PBEsol gives O-doped zinc-blende Al0.83Sc0.17N with 6.25% anion substitution and compensating cation vacancies on 2.08% of cation sites (zero pressure, one Al39Sc8N45O3 SQS) (remark: not checked against measurements) an energy referenced to the wurtzite polymorph of 67.7 meV per formula unit.

HSE06 on r2SCAN+rVV10 geometries gives layered hexagonal (held flat) GaN with Ca on 8.33% of the cation sites and Si on 8.33% of the cation sites (stress-free, one quasi-random Ga40Ca4Si4N48 cell) (remark: not checked against measurements) an energy referenced to the wurtzite polymorph of 435.8 meV per formula unit.